DFT results

formula; symmetry; theory; calculated band gap [eV]
TaNbRe; I4mm; DFT (PBEsol); 0.00
tetragonal Mg2SiTe4; I-4, #82; HSE06 hybrid DFT; 2.21
tetragonal BaCu2O4; I4_1/a, #88; r2SCANh; 1.93
tetragonal Mg2SnGeP4; I-4, #82; HSE06 hybrid DFT; 2.27